First-principles data

Task: estimate the HSE06 on r2SCAN+rVV10 geometries result for an unsupported (001) nanosheet comprising 3 cationic layers of orthorhombic Pca21-HfO2 (polar c axis, 26 Å² surface cell with 2 H2O adsorbed per face and 1 H⁺ moved from the P+ face to the P− face) (remark: not checked against measurements; sensitive to the arrangement of H; the k-mesh can miss a band edge).
Answer: ionisation energy (polarization's positive face) 6.80 eV, ionisation energy (polarization's negative face) 6.26 eV, electron affinity (polarization's positive face) 1.21 eV, electron affinity (polarization's negative face) 0.67 eV and calculated band gap (counting any surface states) 5.59 eV

Q: What does r2SCAN+rVV10 give for a substrate-free Hf0.5Zr0.5O2 film 6 cation layers thick, cut parallel to the (001) plane of the antipolar Pbca crystal (indexed using lattice parameters 10.0, 5.2 and 5.1 Å, alternating planes of hafnium and zirconium, uptake of 5 H2O per 53 Å² cell on each face) (remark: not checked against measurements; some molecules are loosely bound and turn easily; sensitive to the arrangement of H; the k-mesh can miss a band edge)?
A: The ionisation energy (mean of both faces) is 6.55 eV, the electron affinity (mean of both faces) is 2.00 eV and the calculated band gap (counting any surface states) is 4.56 eV.

Task: estimate the HSE06 on r2SCAN+rVV10 geometries result for a slab model of the monoclinic ZrO2 (110) surface (P21/c, free-standing, 8 cation layers) (under -3% biaxial strain, clean surfaces) (remark: not checked against measurements; the k-mesh can miss a band edge).
Answer: ionisation energy (mean of both faces) 6.59 eV, electron affinity (mean of both faces) 1.48 eV and calculated band gap (counting any surface states) 5.11 eV